DFT results

Ge2Hf3 [P4/mbm, No. 127], dilute Sn solute | r²SCAN | E_sol(Sn_Ge) 0.16 eV | ΔH_sol(Sn on Ge site) at saturation 0.67 eV | Sn_Ge defect relaxation volume ΔV_rel 8.4 Å³ | binding energy between a vacancy and substitutional tin on the germanium site 0.16 eV